PBEsol gives O at the bcc Mo Σ9 (114)[1-10] symmetric tilt GB (one segregated atom for every 0.84 nm² of boundary) (remark: only its sign in r2SCAN was checked against measurements) a Rice-Wang ΔW$_{sep}$ per solute, most favorable free-surface site on either side of the fracture (< 0 embrittling) of -1.69 eV. r²SCAN predicts that Ge at the Σ5 (210)[001] symmetric tilt grain boundary in fcc Cu (one solute atom per 0.86 nm²) (remark: only its sign was checked against measurements) has a solute-induced change in the work of separation per solute atom in the Rice-Wang model, solute staying where cleavage leaves it (negative = embrittling) of -0.51 eV and a change in ideal work of separation per area, solute remaining where cleavage leaves it of -0.10 J/m2.